silicon (100) surface in the 2×1 reconstruction with one fluorine atom bonded to each dimer atom, C atom (bonded to 3 H and N; C-N 1.45 Å; one of 4 alike) of intact adsorbed ZrCp(NMe2)3, areal coverage of 0.85 per square nanometer | r2SCAN ΔSCF on r2SCAN+rVV10 geometries (remark: its lab check passed, but had no case like this; at best metastable, as a reacted form is lower) | C 1s BE (vs. E$_{vac}$ of the adsorbate-free surface, one-point calibration to experiment): 291.46 eV
hexagonal gallium nitride, platinum incorporated on the gallium sublattice, RTA at 300 K, q = -1, S = 2/2, n$_{def}$ = 1×10²⁰ cm⁻³, without phonon–carrier scattering | r2SCAN + T-matrix and Boltzmann transport (remark: this method missed its lab check on dopants that give free carriers; the defect's scattering is probably a little low; leaves out scattering by the defect's spin or reorientation) | frequency up to which the spectral thermal conductivity integrates to 50% of κ$_{lat}$: 4.4 THz | cutoff phonon mean free path for 50% accumulation of κ$_{lat}$: 94 nm
reaction Hf(N(CH3)2)2(NH3)(Cp)* → Hf(N(CH3)2)2(Cp)* + NH3* on Hf/N-terminated HfN(100) | r2SCAN+rVV10//rev-vdW-DF2 (remark: this method puts whole depositions too far uphill) | reaction energy for separately adsorbed reactants and products: -0.76 eV
aqueous cleavage of the Si-O bond of Si(OH)2-O in the ring Si(OH)2O(SiH2O) (a cluster model of strained SiO2) by two HF, associative mechanism, 3 additional explicit waters, preformed etchant complex at 1 mol/L | LC-ωPBE-D3(BJ)/SMD//B3LYP-D4 (remark: this method missed its lab check) | maximum Gibbs energy rise from the reactants or any minimum to a later transition state at 25 °C: 35.7 kJ mol⁻¹ | common logarithm of the transition-state theory (TST) rate per bond per second with 1 molar pre-associated etchant at 25 °C: 6.5
InAl$_{3}$As$_{4}$ (space group P-43m, no. 215), lanthanum incorporated on the indium sublattice, alloy with an ordered atomic arrangement | DD-RSH-CAM (remark: a charge may not be stable) | maximum stable charge state, q$_{max}$: 1 e | lowest stable net charge: 0.00 e
Al$_{0.67}$Sc$_{0.33}$N in the flat-layer P6_3/mmc-type hexagonal structure (planarity imposed), with Mg on 4.17% and Ti on 4.17% of cation sites, zero pressure, one Al$_{28}$Sc$_{16}$Ti$_{2}$Mg$_{2}$N$_{48}$ SQS | r2SCAN+rVV10 (remark: not checked against measurements) | total energy relative to the wurtzite structure: 41.2 meV per formula unit
HfZrO4 (space group Pc), Al on Zr's site next to a vacancy of O, polar orthorhombic phase, Hf and Zr in alternate (001) planes, charge 0, spin 1/2, on the O site with 2 Hf and 2 Zr at a mean 2.19 Å, about C1 symmetry, nucleus: Al with 6 O at 1.90 to 2.14 Å, part of the defect, 3.8 Å from the atom with the most spin | DFT-HSE06 (remark: the isotropic part lacks core polarization) | aluminum-27 A-tensor principal value closest to zero: -0.34 MHz | intermediate-magnitude principal value of the ²⁷Al hyperfine tensor: -0.46 MHz | largest-magnitude principal value of the ²⁷Al hyperfine tensor: 0.71 MHz
regular Si-Si bond with added F near the interface of SiO$_{2}$ on Si$_{0.75}$Ge$_{0.25}$(001) strained to Si, 1.5 Å from interface 1 on the Si$_{0.75}$Ge$_{0.25}$ side | TASK (remark: one site in one model; one charge is only metastable; the passivant doesn't stay bonded at the defect; the defect moves or rebonds away from this site; its depth differs with its charge; the same calculation in HSE06 missed its lab check) | thermodynamic charge transition level ε(+1/0) referenced to the Si$_{0.75}$Ge$_{0.25}$ valence band maximum: -0.34 eV
α-quartz germanium dioxide (space group P3$_{1}$21, no. 152), complex of hafnium incorporated on the germanium sublattice and nitrogen incorporated on the oxygen sublattice, lowest formation energy configuration for each q | DFT-r2SCAN (remark: the pair may not be bound; not checked against measurements) | defect relaxation volume in charge state -1 at E$_{F}$ = E$_{VBM}$: 18.1 Å3 | relaxation volume (charge state -1, electron reservoir at the CBM): 11.4 Å3 | rate of change of the formation energy with equibiaxial tensile strain in (001), charge -1, Fermi level at the top of the valence band: -72 meV/% | strain sensitivity of the defect formation energy under [100] uniaxial tensile stress, signed minimum over orientations (q = -1, Fermi level at VBM): -54 meV/% | formation energy change per unit tensile strain under [100] uniaxial stress, highest value over orientations, q = -1, E$_{F}$ at the valence band maximum: 12 meV/%
amorphous In-Ga-Zn oxide (In:Ga:Zn = 2:1:3), O atom (bonded to 1 In, 1 Ga and 1 Zn; 3.03 Å from the defect) at an O vacancy (charge +2; the missing O was bonded to 2 Ga and 2 Zn; nearest metals Ga at 1.9 Å, Zn at 2.4 Å, Ga at 2.4 Å, Zn at 2.5 Å and Zn at 3.6 Å) | DFT-r2SCAN (remark: such values missed their lab check; a learned potential made the glass; includes a lasting rearrangement of the glass) | oxygen-17 quadrupolar coupling C_Q: 5.44 MHz | η$_{Q}$: 0.55
Si–Cl cleavage reaction of SiH$_{3}$-Cl with HF$_{2}$⁻ in water, with 3 extra explicit water molecules and 1 M etchant, via an associative route | ωB97M-V/SMD//B3LYP-D4 (remark: this method missed its lab check; no saddle was found, so a constrained structure stands in for it) | Gibbs free energy change ΔG on going from the separated reactants to the second TS (Si–Cl scission) at 25 °C: -20.3 kJ mol⁻¹
clean MgO(100) slab, reaction MgCl2(NMe3)2* + 2 H* (on O) → Mg vacancy holding 2 H + MgCl2(NMe3)2(g) at a top Mg atom (originally bonded to 5 O), periodic surface cell, 1.41 nm² in area | rev-vdW-DF2//r2SCAN+rVV10 (remark: not checked against measurements; a state may be metastable) | desorption energy (E$_{des}$) of the etch product: 1.57 eV
S in-diffusion at the Si-terminated (011) surface of MnP-type RhSi, axes b < a < c, 1.3 S atoms/nm², from its most stable site on the surface to that up to 2.15 Å deep | RPBE + harmonic transition-state theory on rescaled rev-vdW-DF2 geometries and vibrations (remark: not checked against measurements; rough, as the saddle is mainly a motion of other atoms; the saddle leads to a state with a displaced host atom) | log₁₀ rate constant (s⁻¹) at 200 °C: -28.5 | log₁₀ rate constant (s⁻¹) at 300 °C: -21.3 | log₁₀ rate constant (s⁻¹) at 400 °C: -16.3
dissociation of adsorbed Rh(CH$_{2}$CHCH$_{2}$) into Rh* and CH$_{2}$CHCH$_{2}$* on Rh(100) | harmonic transition-state theory on optB88-vdW//rev-vdW-DF2 (remark: the same calculation in rev-vdW-DF2 missed its lab check on barriers; an earlier saddle may be higher) | log10(k$_{1}$/s⁻¹), forward step, T = 200 °C: 10.4 | log10(k$_{1}$/s⁻¹), forward step, T = 300 °C: 10.8 | log10(k$_{1}$/s⁻¹), forward step, T = 400 °C: 11.1 | log10 k$_{b}$ (s⁻¹ per site, unit coverages) at 300 °C: 9.9
amorphous indium-zinc oxide (1:3 In:Zn), Zn atom (bonded to 4 O at 1.91 to 2.01 Å), defect-free quenched configuration #6 | LAK on r2SCAN geometries (remark: such values missed their lab check; a learned potential made the glass) | QCC C_Q for Zn-67: -19.2 MHz
Bi_i in amorphous Ta$_{4}$N, starting positions at the largest voids, after relaxation, mean over sites | PBEsol on r2SCAN geometries (remark: the same calculation in r2SCAN missed its lab check; a learned potential made the glass; single hops understate the barrier to diffusion) | activation energy of the lowest-barrier elementary jump: 2.42 eV | dissolution energy at the saddle point of the lowest-barrier hop, relative to bulk Bi: 3.44 eV
lutetium-doped HfO$_{2}$, monoclinic P21/c polymorph, 6.25% cation-site substitution, 1.56% of O sites vacant as compensation, coherent with the (001) plane of the polar phase at -2% biaxial strain, in its own most stable orientation, one SQS supercell (Hf$_{30}$Lu$_{2}$O$_{63}$) | DFT-r2SCAN (remark: not checked against measurements) | energy above the polar Pca2_1 film: -42.9 meV per formula unit
gas-phase ion-pair formation e⁻ + CoCp(C2H4) → CoCp⁻ + C2H4⁺ + e⁻ | CCSD(T)//ωB97X-D3(BJ) (remark: not checked against measurements; spin-contaminated; a structure keeps a stray imaginary mode) | thermodynamic threshold energy at 0 K: 11.51 eV
amorphous SiO$_{2}$ surface bearing 4.1 OH groups per nm², reaction O-H* + O-Fe(C5H5)* → (O)2Fe* + CpH (later ligand exchange; following O-H* + FeCp2 → O-Fe(C5H5)* + CpH; the grafted Fe is bonded to one O and one OH of the surface), slab model with a 1.45 nm² lateral cell | HSE06-D3(BJ)//r2SCAN+rVV10 (remark: not checked against measurements; its electronic state is in doubt; may be largely strain; one patch of a glass that a learned potential made; the path was followed in a higher electronic state) | energy of reaction to the adsorbed products (desorption not included): -0.29 eV
monoclinic zirconia (space group P2$_{1}$/c, no. 14), complex of yttrium incorporated on the zirconium sublattice and a vacant oxygen site, charge 0, spin 1/2, on the O site with 3 Zr at a mean 2.09 Å, about C1 symmetry, nucleus: Y with 6 O at 2.16 to 2.29 Å, part of the defect, 4.08 Å from the atom with the most spin | r2SCAN on HSE06 geometries | net unpaired spin inside the atomic Voronoi polyhedron: 0.141 electrons
w-aluminum nitride, complex of germanium incorporated on the aluminum sublattice and a vacant nitrogen site, charge -3, spin 1/2, about Cs symmetry, nucleus: Al with 4 N at 1.83 to 2.02 Å, 2.77 Å from the atom with the most spin | PBEsol on HSE06 geometries (remark: the sign means little, as η is near 1) | ²⁷Al C$_{Q}$: -8.46 MHz
YAG (YAG), niobium incorporated on the yttrium sublattice | DD-RSH-CAM | minimum Nb–O interatomic distance in charge state -1: 2.33 angstrom | off-center displacement of Nb (charge state -1): 0.00 angstrom
cubic niobium carbide | r2SCAN with spin–orbit coupling + Boltzmann transport (remark: the same calculation in r2SCAN missed its lab check) | ρ$_{ph}$(295 K): 24.7 μΩ cm | ρ$_{ph}$(373 K): 32.2 μΩ cm
amorphous gallium-zinc oxide (5:1 Ga:Zn), Ga atom (with a share of the trapped electrons; neighbours O at 1.95, 1.97, 2.09 and 2.24 Å; nearest metal Zn at 2.34 Å; 3.68 Å from the defect) at interstitial H (charge -1; as a hydroxyl; nearest metals Zn at 2.5 Å, Ga at 2.5 Å, Zn at 2.6 Å, Ga at 2.8 Å and Ga at 3.0 Å) | LAK ΔSCF on r2SCAN geometries (remark: not checked against measurements; a learned potential made the glass; metals trap two of the electrons; without the cell's charged background, about 0.2 eV higher per unit of positive charge) | Ga 2p binding energy relative to the average for gallium in the defect-free film: -1.10 eV